Relaxed structures from a DFT study of the reaction Si4H10(g) → Si2H5* + Si2H5* (dissociative adsorption; the two halves go to the two atoms of one dimer) at whichever two nearby dimer atoms give the lowest path (bare Si and bare Si) on clean Si(001)-2×1

They can include metastable forms and reference structures, such as a clean host or a free molecule. Learned potentials proposed many of the starting structures, and made any amorphous part.

A slab (H42Si116), relaxed in r2SCAN+rVV10 with the first 64 atoms held:
158
Lattice="15.3748 0 0 0 15.3748 0 0 0 30" pbc="T T F"
H 1.922 0.789 6
H 5.766 0.789 6
H 9.609 0.789 6
H 13.453 0.789 6
H 1.922 3.055 6
H 5.766 3.055 6
H 9.609 3.055 6
H 13.453 3.055 6
H 1.922 4.633 6
H 5.766 4.633 6
H 9.609 4.633 6
H 13.453 4.633 6
H 1.922 6.899 6
H 5.766 6.899 6
H 9.609 6.899 6
H 13.453 6.899 6
H 1.922 8.476 6
H 5.766 8.476 6
H 9.609 8.476 6
H 13.453 8.476 6
H 1.922 10.742 6
H 5.766 10.742 6
H 9.609 10.742 6
H 13.453 10.742 6
H 1.922 12.32 6
H 5.766 12.32 6
H 9.609 12.32 6
H 13.453 12.32 6
H 1.922 14.586 6
H 5.766 14.586 6
H 9.609 14.586 6
H 13.453 14.586 6
Si 1.922 1.922 6.968
Si 5.766 1.922 6.968
Si 9.609 1.922 6.968
Si 13.453 1.922 6.968
Si 1.922 5.766 6.968
Si 5.766 5.766 6.968
Si 9.609 5.766 6.968
Si 13.453 5.766 6.968
Si 1.922 9.609 6.968
Si 5.766 9.609 6.968
Si 9.609 9.609 6.968
Si 13.453 9.609 6.968
Si 1.922 13.453 6.968
Si 5.766 13.453 6.968
Si 9.609 13.453 6.968
Si 13.453 13.453 6.968
Si 0 1.922 8.327
Si 3.844 1.922 8.327
Si 7.687 1.922 8.327
Si 11.531 1.922 8.327
Si 0 5.766 8.327
Si 3.844 5.766 8.327
Si 7.687 5.766 8.327
Si 11.531 5.766 8.327
Si 0 9.609 8.327
Si 3.844 9.609 8.327
Si 7.687 9.609 8.327
Si 11.531 9.609 8.327
Si 0 13.453 8.327
Si 3.844 13.453 8.327
Si 7.687 13.453 8.327
Si 11.531 13.453 8.327
Si 3.86 0.001 9.69
Si 7.626 0.002 9.686
Si 11.541 0.002 9.692
Si 15.308 0.001 9.685
Si 3.902 3.841 9.676
Si 7.672 3.84 9.681
Si 11.596 3.84 9.68
Si 15.357 3.842 9.685
Si 3.86 7.69 9.681
Si 7.633 7.688 9.677
Si 11.564 7.691 9.675
Si 15.314 7.688 9.681
Si 3.904 11.532 9.681
Si 7.672 11.531 9.687
Si 11.583 11.529 9.692
Si 15.35 11.531 9.688
Si 1.888 0.002 10.945
Si 1.953 3.844 10.94
Si 9.64 3.831 10.934
Si 1.894 7.69 10.939
Si 9.598 7.691 10.919
Si 1.949 11.533 10.939
Si 9.574 0.008 10.959
Si 9.628 11.523 10.965
Si 5.74 0.002 11.147
Si 13.422 0.005 11.148
Si 5.788 3.834 11.126
Si 13.482 3.843 11.142
Si 5.742 7.69 11.127
Si 13.434 7.687 11.143
Si 5.792 11.536 11.138
Si 13.472 11.53 11.15
Si 9.672 5.766 12.208
Si 1.922 1.926 12.273
Si 9.606 1.93 12.294
Si 1.927 5.768 12.264
Si 1.92 9.612 12.266
Si 9.636 9.588 12.271
Si 1.922 13.452 12.27
Si 9.604 13.455 12.282
Si 5.753 5.761 12.513
Si 13.449 5.763 12.546
Si 5.754 9.609 12.539
Si 5.769 1.927 12.557
Si 13.444 1.926 12.56
Si 13.441 9.607 12.559
Si 5.768 13.452 12.555
Si 13.449 13.457 12.556
Si 7.831 5.788 13.655
Si 0.105 1.822 13.81
Si 7.795 1.832 13.819
Si 3.741 2.034 13.806
Si 11.423 2.053 13.831
Si 3.744 5.66 13.799
Si 11.409 5.689 13.769
Si 0.107 5.87 13.792
Si 0.102 9.504 13.799
Si 7.791 9.562 13.776
Si 11.404 9.644 13.808
Si 3.734 9.722 13.802
Si 3.74 13.345 13.804
Si 11.421 13.369 13.813
Si 0.106 13.559 13.807
Si 7.79 13.573 13.822
Si 2.861 0.003 14.536
Si 10.531 0.026 14.549
Si 0.991 3.85 14.548
Si 2.858 7.689 14.535
Si 0.992 11.53 14.54
Si 8.714 11.562 14.55
Si 8.646 3.848 14.683
Si 8.486 7.637 14.968
Si 10.897 7.647 14.985
Si 10.925 11.513 15.215
Si 0.64 0.001 15.258
Si 8.305 0.016 15.269
Si 3.224 3.85 15.267
Si 10.95 3.891 15.276
Si 0.629 7.685 15.25
Si 3.219 11.533 15.268
H 7.773 4.005 16.285
H 13.823 5.254 16.362
H 5.909 7.238 16.736
Si 7.379 7.144 16.966
Si 11.792 7.621 17.164
H 12.521 8.905 17.36
Si 7.802 4.909 17.56
Si 13.252 5.831 17.61
H 9.138 4.661 18.145
H 10.689 7.589 18.169
H 7.733 7.972 18.151
H 12.537 4.761 18.349
H 6.734 4.284 18.38
H 14.373 6.323 18.454

A slab (H42Si116), relaxed in r2SCAN+rVV10 with the first 64 atoms held:
158
Lattice="15.3748 0 0 0 15.3748 0 0 0 30" pbc="T T F"
H 1.922 0.789 6
H 5.766 0.789 6
H 9.609 0.789 6
H 13.453 0.789 6
H 1.922 3.055 6
H 5.766 3.055 6
H 9.609 3.055 6
H 13.453 3.055 6
H 1.922 4.633 6
H 5.766 4.633 6
H 9.609 4.633 6
H 13.453 4.633 6
H 1.922 6.899 6
H 5.766 6.899 6
H 9.609 6.899 6
H 13.453 6.899 6
H 1.922 8.476 6
H 5.766 8.476 6
H 9.609 8.476 6
H 13.453 8.476 6
H 1.922 10.742 6
H 5.766 10.742 6
H 9.609 10.742 6
H 13.453 10.742 6
H 1.922 12.32 6
H 5.766 12.32 6
H 9.609 12.32 6
H 13.453 12.32 6
H 1.922 14.586 6
H 5.766 14.586 6
H 9.609 14.586 6
H 13.453 14.586 6
Si 1.922 1.922 6.968
Si 5.766 1.922 6.968
Si 9.609 1.922 6.968
Si 13.453 1.922 6.968
Si 1.922 5.766 6.968
Si 5.766 5.766 6.968
Si 9.609 5.766 6.968
Si 13.453 5.766 6.968
Si 1.922 9.609 6.968
Si 5.766 9.609 6.968
Si 9.609 9.609 6.968
Si 13.453 9.609 6.968
Si 1.922 13.453 6.968
Si 5.766 13.453 6.968
Si 9.609 13.453 6.968
Si 13.453 13.453 6.968
Si 0 1.922 8.327
Si 3.844 1.922 8.327
Si 7.687 1.922 8.327
Si 11.531 1.922 8.327
Si 0 5.766 8.327
Si 3.844 5.766 8.327
Si 7.687 5.766 8.327
Si 11.531 5.766 8.327
Si 0 9.609 8.327
Si 3.844 9.609 8.327
Si 7.687 9.609 8.327
Si 11.531 9.609 8.327
Si 0 13.453 8.327
Si 3.844 13.453 8.327
Si 7.687 13.453 8.327
Si 11.531 13.453 8.327
Si 3.872 -0.001 9.693
Si 7.637 0 9.694
Si 11.545 0.004 9.688
Si 15.315 0.003 9.681
Si 3.9 3.841 9.676
Si 7.671 3.84 9.683
Si 11.593 3.841 9.681
Si 15.353 3.844 9.688
Si 3.868 7.69 9.685
Si 7.637 7.689 9.681
Si 11.568 7.689 9.67
Si 15.321 7.686 9.678
Si 3.902 11.532 9.682
Si 7.655 11.532 9.683
Si 11.568 11.529 9.691
Si 15.352 11.531 9.687
Si 1.895 0 10.94
Si 1.95 3.844 10.94
Si 9.639 3.832 10.938
Si 1.898 7.686 10.939
Si 9.61 7.687 10.918
Si 1.948 11.531 10.942
Si 9.59 0.009 10.969
Si 9.607 11.525 10.957
Si 13.427 0.015 11.136
Si 5.784 3.831 11.125
Si 13.475 3.847 11.147
Si 5.749 7.699 11.139
Si 13.439 7.679 11.131
Si 5.78 11.537 11.146
Si 13.464 11.53 11.135
Si 5.751 15.368 11.161
Si 9.666 5.766 12.214
Si 1.917 1.923 12.266
Si 9.605 1.934 12.305
Si 1.922 5.765 12.269
Si 1.918 9.606 12.266
Si 9.564 9.589 12.259
Si 9.548 13.449 12.281
Si 1.919 13.454 12.27
Si 5.749 5.757 12.511
Si 13.459 9.604 12.532
Si 13.466 13.46 12.527
Si 5.767 1.927 12.561
Si 13.439 1.928 12.562
Si 13.442 5.769 12.555
Si 5.769 9.616 12.558
Si 5.782 13.447 12.578
Si 7.823 5.787 13.656
Si 11.409 9.554 13.742
Si 0.101 1.819 13.803
Si 7.792 1.841 13.83
Si 3.732 2.029 13.803
Si 11.423 2.073 13.846
Si 3.742 5.659 13.801
Si 11.399 5.689 13.782
Si 0.101 5.872 13.801
Si 0.103 9.497 13.799
Si 3.735 9.722 13.801
Si 7.801 9.664 13.811
Si 3.737 13.347 13.805
Si 7.808 13.45 13.85
Si 11.438 13.47 13.775
Si 0.102 13.565 13.803
Si 2.842 -0.001 14.535
Si 10.467 0.071 14.545
Si 0.988 3.847 14.542
Si 2.858 7.69 14.535
Si 0.974 11.53 14.536
Si 10.43 11.516 14.551
Si 8.645 3.857 14.705
Si 8.404 7.669 14.945
Si 10.813 7.638 14.987
Si 8.227 11.536 15.22
Si 8.264 15.354 15.222
Si 0.618 0.005 15.264
Si 3.218 3.845 15.263
Si 10.958 3.901 15.302
Si 0.63 7.686 15.26
Si 3.197 11.533 15.259
H 7.76 4.009 16.276
H 13.636 10.195 16.286
H 5.883 7.268 16.793
Si 7.359 7.157 16.973
Si 11.767 7.783 17.128
H 11.55 10.945 17.203
H 12.861 6.783 17.259
Si 12.642 9.941 17.366
Si 7.761 4.915 17.555
H 9.081 4.651 18.169
H 10.76 7.518 18.194
H 7.758 7.964 18.157
H 6.674 4.276 18.338
H 13.296 10.165 18.681

A slab (H44Si116), relaxed in r2SCAN+rVV10 with the first 64 atoms held:
160
Lattice="15.3748 0 0 0 15.3748 0 0 0 30" pbc="T T F"
H 1.922 0.789 6
H 5.766 0.789 6
H 9.609 0.789 6
H 13.453 0.789 6
H 1.922 3.055 6
H 5.766 3.055 6
H 9.609 3.055 6
H 13.453 3.055 6
H 1.922 4.633 6
H 5.766 4.633 6
H 9.609 4.633 6
H 13.453 4.633 6
H 1.922 6.899 6
H 5.766 6.899 6
H 9.609 6.899 6
H 13.453 6.899 6
H 1.922 8.476 6
H 5.766 8.476 6
H 9.609 8.476 6
H 13.453 8.476 6
H 1.922 10.742 6
H 5.766 10.742 6
H 9.609 10.742 6
H 13.453 10.742 6
H 1.922 12.32 6
H 5.766 12.32 6
H 9.609 12.32 6
H 13.453 12.32 6
H 1.922 14.586 6
H 5.766 14.586 6
H 9.609 14.586 6
H 13.453 14.586 6
Si 1.922 1.922 6.968
Si 5.766 1.922 6.968
Si 9.609 1.922 6.968
Si 13.453 1.922 6.968
Si 1.922 5.766 6.968
Si 5.766 5.766 6.968
Si 9.609 5.766 6.968
Si 13.453 5.766 6.968
Si 1.922 9.609 6.968
Si 5.766 9.609 6.968
Si 9.609 9.609 6.968
Si 13.453 9.609 6.968
Si 1.922 13.453 6.968
Si 5.766 13.453 6.968
Si 9.609 13.453 6.968
Si 13.453 13.453 6.968
Si 0 1.922 8.327
Si 3.844 1.922 8.327
Si 7.687 1.922 8.327
Si 11.531 1.922 8.327
Si 0 5.766 8.327
Si 3.844 5.766 8.327
Si 7.687 5.766 8.327
Si 11.531 5.766 8.327
Si 0 9.609 8.327
Si 3.844 9.609 8.327
Si 7.687 9.609 8.327
Si 11.531 9.609 8.327
Si 0 13.453 8.327
Si 3.844 13.453 8.327
Si 7.687 13.453 8.327
Si 11.531 13.453 8.327
Si 7.636 0.001 9.695
Si 11.539 0.003 9.698
Si 3.899 3.841 9.671
Si 7.66 3.844 9.673
Si 11.592 3.841 9.676
Si 15.355 3.843 9.681
Si 3.86 7.689 9.679
Si 7.64 7.686 9.682
Si 11.561 7.689 9.678
Si 15.318 7.689 9.677
Si 3.908 11.532 9.682
Si 7.676 11.535 9.691
Si 11.583 11.53 9.692
Si 15.353 11.531 9.691
Si 3.864 15.373 9.689
Si 15.312 15.371 9.681
Si 1.95 3.841 10.934
Si 9.628 3.85 10.92
Si 1.895 7.69 10.939
Si 9.602 7.719 10.938
Si 1.954 11.53 10.94
Si 1.891 15.367 10.942
Si 9.633 11.546 10.968
Si 9.58 15.372 10.989
Si 5.781 3.831 11.121
Si 13.477 3.841 11.136
Si 5.742 7.704 11.122
Si 13.438 7.7 11.134
Si 5.792 11.537 11.14
Si 5.742 15.356 11.148
Si 13.428 15.353 11.139
Si 13.473 11.526 11.15
Si 9.658 5.774 12.211
Si 1.922 1.921 12.26
Si 9.594 1.96 12.277
Si 1.927 5.763 12.258
Si 1.917 9.608 12.271
Si 9.62 9.619 12.277
Si 1.924 13.448 12.278
Si 9.6 13.457 12.329
Si 5.751 1.915 12.539
Si 13.477 1.908 12.528
Si 5.734 5.767 12.493
Si 13.474 5.771 12.527
Si 5.772 9.612 12.545
Si 13.424 9.606 12.563
Si 5.788 13.443 12.575
Si 13.434 13.442 12.569
Si 7.801 5.819 13.644
Si 11.437 5.789 13.75
Si 0.115 1.803 13.808
Si 7.771 1.789 13.8
Si 11.444 1.918 13.756
Si 3.731 2.02 13.798
Si 3.739 5.658 13.795
Si 0.115 5.866 13.797
Si 0.093 9.497 13.797
Si 7.81 9.648 13.774
Si 3.742 9.718 13.797
Si 11.385 9.693 13.8
Si 3.749 13.33 13.811
Si 0.1 13.543 13.805
Si 7.813 13.463 13.837
Si 11.43 13.274 13.867
Si 0.998 3.837 14.538
Si 2.859 7.691 14.529
Si 10.515 15.293 14.542
Si 2.857 15.357 14.537
Si 0.985 11.515 14.553
Si 8.459 3.844 14.694
Si 8.444 7.685 14.937
Si 10.844 3.852 14.958
Si 10.859 7.713 14.99
Si 8.479 11.531 15.033
Si 8.295 15.346 15.221
Si 3.23 3.841 15.261
Si 0.631 7.684 15.251
Si 3.217 11.518 15.273
Si 10.901 11.469 15.317
Si 0.633 15.359 15.261
H 7.81 4.02 16.315
H 11.232 3.853 16.397
H 13.815 10.028 16.418
H 7.801 11.492 16.367
H 5.882 7.236 16.755
Si 7.36 7.191 16.945
Si 11.79 7.648 17.152
H 12.545 6.367 17.269
Si 7.877 4.989 17.574
Si 13.229 9.441 17.652
H 9.263 4.786 18.051
H 7.72 8.012 18.133
H 10.706 7.594 18.176
H 12.495 10.491 18.397
H 6.913 4.292 18.46
H 14.336 8.93 18.505

A slab (H42Si116), relaxed in r2SCAN+rVV10 with the first 64 atoms held:
158
Lattice="15.3748 0 0 0 15.3748 0 0 0 30" pbc="T T F"
H 1.922 0.789 6
H 5.766 0.789 6
H 9.609 0.789 6
H 13.453 0.789 6
H 1.922 3.055 6
H 5.766 3.055 6
H 9.609 3.055 6
H 13.453 3.055 6
H 1.922 4.633 6
H 5.766 4.633 6
H 9.609 4.633 6
H 13.453 4.633 6
H 1.922 6.899 6
H 5.766 6.899 6
H 9.609 6.899 6
H 13.453 6.899 6
H 1.922 8.476 6
H 5.766 8.476 6
H 9.609 8.476 6
H 13.453 8.476 6
H 1.922 10.742 6
H 5.766 10.742 6
H 9.609 10.742 6
H 13.453 10.742 6
H 1.922 12.32 6
H 5.766 12.32 6
H 9.609 12.32 6
H 13.453 12.32 6
H 1.922 14.586 6
H 5.766 14.586 6
H 9.609 14.586 6
H 13.453 14.586 6
Si 1.922 1.922 6.968
Si 5.766 1.922 6.968
Si 9.609 1.922 6.968
Si 13.453 1.922 6.968
Si 1.922 5.766 6.968
Si 5.766 5.766 6.968
Si 9.609 5.766 6.968
Si 13.453 5.766 6.968
Si 1.922 9.609 6.968
Si 5.766 9.609 6.968
Si 9.609 9.609 6.968
Si 13.453 9.609 6.968
Si 1.922 13.453 6.968
Si 5.766 13.453 6.968
Si 9.609 13.453 6.968
Si 13.453 13.453 6.968
Si 0 1.922 8.327
Si 3.844 1.922 8.327
Si 7.687 1.922 8.327
Si 11.531 1.922 8.327
Si 0 5.766 8.327
Si 3.844 5.766 8.327
Si 7.687 5.766 8.327
Si 11.531 5.766 8.327
Si 0 9.609 8.327
Si 3.844 9.609 8.327
Si 7.687 9.609 8.327
Si 11.531 9.609 8.327
Si 0 13.453 8.327
Si 3.844 13.453 8.327
Si 7.687 13.453 8.327
Si 11.531 13.453 8.327
Si 3.861 0.001 9.69
Si 7.627 0.002 9.687
Si 11.541 0.002 9.692
Si 15.308 0.001 9.684
Si 3.904 3.841 9.677
Si 7.673 3.84 9.682
Si 11.596 3.84 9.68
Si 15.357 3.843 9.685
Si 3.86 7.688 9.682
Si 7.633 7.688 9.677
Si 11.564 7.691 9.674
Si 15.314 7.688 9.681
Si 3.903 11.532 9.682
Si 7.67 11.531 9.687
Si 11.581 11.529 9.692
Si 15.351 11.531 9.687
Si 1.888 -0.001 10.943
Si 1.953 3.843 10.939
Si 9.641 3.831 10.937
Si 1.893 7.686 10.94
Si 9.598 7.691 10.918
Si 1.948 11.531 10.94
Si 9.575 0.006 10.961
Si 9.625 11.525 10.964
Si 5.741 0.003 11.149
Si 13.422 0.005 11.146
Si 5.79 3.833 11.129
Si 13.482 3.845 11.141
Si 5.742 7.689 11.128
Si 13.434 7.689 11.142
Si 5.791 11.537 11.14
Si 13.473 11.53 11.147
Si 9.675 5.768 12.21
Si 1.922 1.923 12.269
Si 9.609 1.928 12.296
Si 1.926 5.764 12.268
Si 1.919 9.608 12.265
Si 9.63 9.59 12.267
Si 1.919 13.451 12.27
Si 9.602 13.453 12.285
Si 5.757 5.761 12.518
Si 13.447 5.765 12.546
Si 5.751 9.608 12.539
Si 5.772 1.928 12.563
Si 13.445 1.927 12.556
Si 13.442 9.61 12.556
Si 5.765 13.455 12.558
Si 13.449 13.456 12.552
Si 7.838 5.79 13.661
Si 0.104 1.818 13.805
Si 7.803 1.836 13.825
Si 3.738 2.032 13.805
Si 11.429 2.062 13.831
Si 3.746 5.658 13.802
Si 11.41 5.697 13.774
Si 0.104 5.867 13.796
Si 0.103 9.501 13.797
Si 7.788 9.562 13.773
Si 3.731 9.72 13.803
Si 11.402 9.656 13.795
Si 3.734 13.346 13.805
Si 11.422 13.374 13.809
Si 0.102 13.556 13.806
Si 7.787 13.58 13.822
Si 2.852 0.002 14.537
Si 10.544 0.034 14.549
Si 0.993 3.845 14.543
Si 2.857 7.686 14.536
Si 0.985 11.526 14.543
Si 8.699 11.566 14.547
Si 8.663 3.852 14.689
Si 8.489 7.644 14.971
Si 10.901 7.671 14.98
Si 10.91 11.518 15.203
Si 0.629 0 15.258
Si 8.319 0.019 15.27
Si 3.224 3.846 15.267
Si 10.97 3.896 15.286
Si 0.629 7.684 15.251
Si 3.213 11.532 15.268
H 7.776 4.007 16.283
H 13.765 10.07 16.379
H 5.92 7.259 16.754
Si 7.391 7.149 16.974
Si 11.867 7.601 17.127
H 12.725 6.385 17.183
Si 7.785 4.906 17.562
Si 13.183 9.484 17.618
H 9.105 4.642 18.175
H 10.819 7.449 18.177
H 7.76 7.968 18.159
H 12.374 10.526 18.298
H 6.693 4.289 18.354
H 14.3 9.082 18.514
